{"formula": "monoclinic zirconia", "sg": "P21/c", "case": "oxygen monovacancy (V_O), three-coordinate oxygen site, charge state 0, defect density 1 × 10^20 cm^-3, orientationally averaged", "xc": "PBEsol (partly with r2SCAN force constants) + T-matrix and Boltzmann transport", "remark": "the same calculation in r2SCAN missed its lab check; the change in the bonds probably reaches beyond the atoms calculated; the host's anharmonic force constants fit less well than usual; a lower structure may have been missed; this charge state may not be the stable one", "relative reduction in κ_ph (300 K) [%]": 10, "increase in thermal resistivity at room temperature [m K/kW]": 11}
{"formula": "zinc-blende GeSi", "case": "Au in an interstitial position, ordered model, q = +1, n_def = 1×10²⁰ cm⁻³, without phonon-carrier scattering", "xc": "r2SCAN + T-matrix and Boltzmann transport", "remark": "this method missed its lab check on dopants that give free carriers; may not be converged in the phonon mesh; the real, disordered material conducts heat much less well; rough, as an atom is too loosely held to be harmonic", "relative reduction in κ_ph (300 K) [%]": 79, "increase in thermal resistivity at room temperature [m K/kW]": 29}
{"formula": "rhombohedral ZnInGaO4 (indium gallium zinc oxide)", "sg": "R3m", "case": "O-site As, 1×10^20 uncharged defects per cm³, each with 1 unpaired electron, at O positions with 1 Ga and 3 Zn in the first shell, ordered lattice, mean over all directions", "xc": "r2SCAN + T-matrix and Boltzmann transport", "remark": "this method missed its lab check; leaves out scattering by the defect's spin or reorientation; the real, disordered material conducts heat much less well; probably a little high, from the phonon mesh", "relative reduction in κ_ph (300 K) [%]": 43, "increase in thermal resistivity at room temperature [m K/kW]": 31}
{"formula": "α-Al2O3", "sg": "R-3c", "case": "Hf on Al's site, charge -1, no free-carrier scattering, 1e20 defects/cm³, averaged over directions", "xc": "PBEsol (partly with r2SCAN force constants) + T-matrix and Boltzmann transport", "remark": "the same calculation in r2SCAN missed its lab check on dopants that give free carriers; the defect's scattering is probably a little low; may not be converged in the phonon mesh", "relative reduction in κ_ph (300 K) [%]": 40, "increase in thermal resistivity at room temperature [m K/kW]": 18}
{"formula": "zinc-blende GaSb", "sg": "F-43m", "case": "vacancy on Sb's site, charge +3, no free-carrier scattering, 1e20 defects/cm³", "xc": "r2SCAN + T-matrix and Boltzmann transport", "remark": "this method missed its lab check on dopants that give free carriers; the defect's scattering is probably a little low; a lower structure may have been missed; this charge state may not be the stable one", "relative reduction in κ_ph (300 K) [%]": 74, "increase in thermal resistivity at room temperature [m K/kW]": 79}
{"formula": "monoclinic gallium oxide", "case": "Ga-site Fe, octahedrally coordinated Ga site, +1 charge state, spin with 2 unpaired electrons, without carrier scattering, 1e20 cm⁻³ defects, averaged over crystal directions", "xc": "HSE06 (partly with r2SCAN force constants) + T-matrix and Boltzmann transport", "remark": "the same calculation in r2SCAN missed its lab check on dopants that give free carriers; the defect's scattering is probably a little low; leaves out scattering by the defect's spin or reorientation; the change in the bonds probably reaches beyond the atoms calculated; probably a little high, from the phonon mesh", "relative reduction in κ_ph (300 K) [%]": 4.8, "increase in thermal resistivity at room temperature [m K/kW]": 3.1}
{"formula": "c-boron nitride", "case": "B-site Fe, defect conc. 1E20/cm3, q = -1, 4 unpaired e⁻, excl. free-carrier scattering", "xc": "r2SCAN + T-matrix and Boltzmann transport", "remark": "this method missed its lab check on dopants that give free carriers; the defect's scattering is probably a little low; leaves out scattering by the defect's spin or reorientation", "relative reduction in κ_ph (300 K) [%]": 59, "increase in thermal resistivity at room temperature [m K/kW]": 1.8}
{"formula": "zinc-blende ZnSe", "sg": "F-43m", "case": "interstitial Fe, charge +1, 3 unpaired electrons, no free-carrier scattering, 1e20 defects/cm³", "xc": "PBEsol (partly with r2SCAN force constants) + T-matrix and Boltzmann transport", "remark": "the same calculation in r2SCAN missed its lab check on dopants that give free carriers; the defect's scattering is probably a little low; leaves out scattering by the defect's spin or reorientation", "relative reduction in κ_ph (300 K) [%]": 33, "increase in thermal resistivity at room temperature [m K/kW]": 27}
{"formula": "wurtzite gallium nitride", "sg": "P63mc", "case": "Ga-site Ce, charge state +1, free-carrier scattering neglected, defect concentration 1 × 10²⁰ cm⁻³, directionally averaged", "xc": "PBEsol (partly with r2SCAN force constants) + T-matrix and Boltzmann transport", "remark": "the same calculation in r2SCAN missed its lab check on dopants that give free carriers; the defect's scattering is probably a little low", "relative reduction in κ_ph (300 K) [%]": 63, "increase in thermal resistivity at room temperature [m K/kW]": 7.6}
{"formula": "zinc-blende silicon carbide", "case": "Mn in an interstitial position, charge state +1, free-carrier scattering neglected, defect concentration 1 × 10²⁰ cm⁻³", "xc": "HSE06 (partly with r2SCAN force constants) + T-matrix and Boltzmann transport", "remark": "the same calculation in r2SCAN missed its lab check on dopants that give free carriers; the defect's scattering is probably a little low; may not be converged in the phonon mesh", "relative reduction in κ_ph (300 K) [%]": 50, "increase in thermal resistivity at room temperature [m K/kW]": 1.8}
{"formula": "beta-Si3N4", "sg": "P63/m", "case": "interstitial Au, charge +1, no free-carrier scattering, 1e20 defects/cm³, averaged over directions", "xc": "PBEsol (partly with r2SCAN force constants) + T-matrix and Boltzmann transport", "remark": "the same calculation in r2SCAN missed its lab check on dopants that give free carriers; the defect's scattering is probably a little low; this method makes the pure crystal's conductivity far too high; a defect's relative effect may be much too large", "relative reduction in κ_ph (300 K) [%]": 41}
{"formula": "m-hafnium oxide", "case": "Hf-site Co, orientation-averaged, defect charge -2, spin moment 3 μ_B, concentration 1·10²⁰ cm⁻³, neglecting scattering by free electrons and holes", "xc": "r2SCAN + T-matrix and Boltzmann transport", "remark": "this method missed its lab check on dopants that give free carriers; the defect's scattering is probably a little low; leaves out scattering by the defect's spin or reorientation; the host's anharmonic force constants fit less well than usual", "relative reduction in κ_ph (300 K) [%]": 14, "increase in thermal resistivity at room temperature [m K/kW]": 12}
{"formula": "diamond-cubic germanium", "sg": "Fd-3m", "case": "Pt in an interstitial position, charge state 0, 1×10²⁰ defects per cm³", "xc": "PBEsol (partly with r2SCAN force constants) + T-matrix and Boltzmann transport", "remark": "the same calculation in r2SCAN missed its lab check; from a small supercell, whose images affect the defect strongly; the host's gap nearly or wholly closes in this functional; rough, as an atom is too loosely held to be harmonic; sensitive to a small gap between the defect's levels", "relative reduction in κ_ph (300 K) [%]": 55, "increase in thermal resistivity at room temperature [m K/kW]": 25}
{"formula": "wurtzite ZnO", "sg": "P63mc", "case": "Au on Zn's site, charge +1, Au relaxed off the site, no free-carrier scattering, 1e20 defects/cm³, averaged over directions", "xc": "HSE06 (partly with r2SCAN force constants) + T-matrix and Boltzmann transport", "remark": "the same calculation in r2SCAN missed its lab check on dopants that give free carriers; the defect's scattering is probably a little low", "relative reduction in κ_ph (300 K) [%]": 48, "increase in thermal resistivity at room temperature [m K/kW]": 17}